{"compound": "dissociative electron attachment to gas-phase CF3O yielding F⁻ and COF2", "system": "parent molecule: trifluoromethoxy radical", "method": "PBE0-D3(BJ)//ωB97X-D3(BJ)", "remark": "not checked against measurements", "thermodynamic threshold energy at 0 K [eV]": -2.09}
{"compound": "Int2 (SiH(GeH3)2-GeH3 + HF, Si–Ge cleavage, SiGe cluster model, aq.)", "system": "3 further explicit waters, etchant at 1 mol/L, associative path; at this point: with the bond broken and a new group on the center", "method": "B3LYP-D4/C-PCM", "d(Si–Ge) for the bond to the leaving group [angstrom]": 3.850, "Si-F bond length (entering group) [angstrom]": 1.669, "angle between the newly formed bond and the leaving-group bond [°]": 177}
{"compound": "gaseous IrCp(CO)(PH3)", "system": "name: carbonyl(cyclopentadienyl)(phosphine)iridium", "method": "r2SCAN-D4//ωB97X-D3(BJ)", "remark": "not checked against measurements; the ion is at best metastable", "E(neutral) − E(anion) at the anion's equilibrium geometry [eV]": 1.09}
{"compound": "AlN", "system": "complex formed by a substitutional gallium impurity at the aluminum site and a nitrogen vacancy, lowest-energy configuration for each charge state", "method": "DD-r2SCAN", "remark": "not checked against measurements", "(+1/0) CTL above the VBM [eV]": 4.58, "d(E_T − E_V)/dp, +1/0 level [meV/GPa]": 1, "shift per unit pressure of the (+1/0) trap depth measured from the conduction band edge, E_C − E_T [meV/GPa]": 43}
{"compound": "m-ZrO2(-111) hydroxylated with 4.5 bridging OH nm⁻²", "system": "reaction [C4H9S]* + Ru(tmm)(CO)3 → [C4H9S]Ru(tmm)(CO)2* + CO (Ru(tmm)(CO)3 = tricarbonyl(trimethylenemethane)ruthenium) at a full inhibitor layer of butanethiol (bound by BuSH + OH* → C4H9S* + H2O; 3.0 per nm²), slab cell with a surface area of 1.33 nm²", "method": "r2SCAN+rVV10", "remark": "an unconfirmed saddle", "QTAIM charge of the reacting S atom at the transition state [e]": -0.48, "QTAIM charge of the reacting Ru atom at the transition state [e]": 0.88, "QTAIM charge of the reacting C atom at the transition state [e]": 1.07}
{"compound": "bare W(110) slab", "system": "reaction SiMe2(nOct)(NMe2) → SiMe2(nOct)* + NMe2* (SiMe2(nOct)(NMe2) = (dimethylamino)dimethyl(octyl)silane), slab cell with a surface area of 1.48 nm²", "method": "RPBE//r2SCAN+rVV10", "remark": "not checked against measurements", "adsorbed-product state energy with respect to the isolated reactants (with annealing of the surface) [eV]": 0.06}
{"compound": "Sn-substituted HfO2 with the tetragonal P42/nmc structure and an Sn cation fraction of 6.25%", "system": "in-plane cell vectors of the polar phase's (111) plane scaled by -2% biaxial strain, own orientation of lowest energy, one special quasi-random Hf30Sn2O64 cell", "method": "DFT-LDA", "remark": "not checked against measurements; the tetragonal cell is distorted, and is tetragonal only on average", "shortest axis of the pseudocubic unit cell [angstrom]": 5.057, "intermediate pseudocubic lattice parameter [angstrom]": 5.060, "largest pseudocubic lattice parameter [angstrom]": 5.195}
{"compound": "an interstitial O2 molecule in amorphous In-Ga-Zn oxide (In:Ga:Zn = 2:1:2)", "system": "at a site beside a void where it rests at charge 0 as a triplet O2 molecule, with O bonded to Zn at 2.36 Å, and O bonded to no metal", "method": "HSE06 (relaxed in HSE06)", "remark": "a learned potential made the glass; not checked against measurements, and a related check on crystals missed; one site in one model", "effective electron–electron correlation energy U [eV]": 0.19}
{"compound": "the reaction SiCl3OH* → SiCl2OH* + Cl* on Si-terminated tetragonal WSi2(112)", "method": "optB88-vdW//rev-vdW-DF2", "remark": "not checked against measurements", "reaction energy with each species adsorbed separately [eV]": -1.23}
{"compound": "a-InGaZnO4 at a low density of 5.24 g/cm³", "system": "O atom (bonded to 1 In, 1 Ga and 1 Zn; 3.03 Å from the defect) at an O vacancy (charge 0; the missing O was bonded to 1 Ga and 2 Zn; nearest metals Zn at 1.4 Å, Zn at 1.6 Å, Ga at 1.6 Å, Zn at 3.5 Å and Ga at 3.6 Å)", "method": "HSE06 on r2SCAN geometries", "remark": "such values missed their lab check; a learned potential made the glass", "¹⁷O C_Q [MHz]": 5.33}
{"compound": "the reaction 7 Al3Ti(s) + Ti(N(CH3)2)4(g) → 4 AlN(s) + 8 TiC(s) + 17 Al(s) + 12 H2(g)", "method": "rev-vdW-DF2", "remark": "this method missed its lab check, putting depositions too far uphill", "reaction energy (electronic) [eV]": -10.62, "free energy of reaction, ΔG_r, at 200 °C and a partial pressure of 1 bar for each gas [eV]": -19.05, "free energy of reaction, ΔG_r, at 300 °C and a partial pressure of 1 bar for each gas [eV]": -20.24, "free energy of reaction, ΔG_r, at 400 °C and a partial pressure of 1 bar for each gas [eV]": -21.45}
{"compound": "near-interfacial V_O in an amorphous Al2O3/In3GaZn2O8 bilayer, both layers amorphous", "system": "distance to interface 2 = 2.1 Å, in a-Al2O3, Al coordination number 2", "method": "TASK", "remark": "one site in one model; a metastable level in HSE06; the same calculation in HSE06 missed its lab check", "+1/0 CTL referenced to the VBM of amorphous In3GaZn2O8 [eV]": 1.84}